{"formula": "Ag6LuO8Cl", "sg": "Fm-3m", "xc": "r2SCAN", "interband contribution to ε_2 at 3 eV": 5.3, "interband contribution to ε_2 at 5 eV": 1.5}
{"formula": "Tl3O2H", "sg": "C2/m", "xc": "r2SCAN+rVV10", "energy separation between the two highest valence bands [eV]": 0.38}